Crystal & Symmetry & System & Functional & Electron work function [eV] \\
\hline
half-Heusler ScNiSb(110) surface & F-43m & d_slab = 10.7 Å & BLYP & 3.6 \\